* La2Si2O7 glass, one H2 molecule, at one cell's bottleneck, in a ring of 2 La, 3 Si and 5 O atoms, centred 0.85 Å from the nearest atom of the undisturbed glass, closest contact H to O 2.03 Å: r²SCAN on r²SCAN+rVV10 geometries (remark: not checked against measurements; a learned potential made the glass; bonds of the glass change) permeation energy barrier ΔE_perm (top of the easiest pathway through the glass, with the free gas as zero) 1.13 eV, migration energy Em (deepest site to the peak of the lowest-barrier path across the glass) 1.12 eV